1. CuAgGa2O4 (P3m1), 2 + 2 superlattice: PBE (remark: doubtful: it includes the strain energy of another functional's geometry) E_f -0.9 eV atom⁻¹
2. orthorhombic PdCo3 (Imm2): SevenNet-l3i5 (machine-learned potential) E_f 0.1 eV atom⁻¹
3. orthorhombic NiPdCoFe (Pmmm): LAK (remark: doubtful: it includes the strain energy of another functional's geometry) E_f 0.0 eV atom⁻¹
4. orthorhombic Co6VTa (Cmme), 2/2 SL: PBEsol E_f -0.2 eV atom⁻¹
5. monoclinic ZrHfS2SeTe (Pm), 2/2 SL: rev-vdW-DF2 E_f -1.4 eV atom⁻¹
6. trigonal Hf2SSeTe2 (P3m1): PBE+D3(BJ) E_f -1.2 eV atom⁻¹
7. WTe2, 2D slab: PBE (remark: doubtful: it includes the strain energy of another functional's geometry) E_f 0.1 eV atom⁻¹
8. In4AsPSb2 (Pc), 2 + 2 superlattice: AM05 E_f -0.1 eV atom⁻¹